Computed values

Within DFT-PBEsol, the zirconium tin platinum sulfide ZrSnPt2S8 (space group C2/m) is found to have a harmonic mean of the directional hole effective masses of 0.876 m₀.